AlSiCN (space group P3m1) / HSE06+D3 / computed band gap E_g: 4.4 eV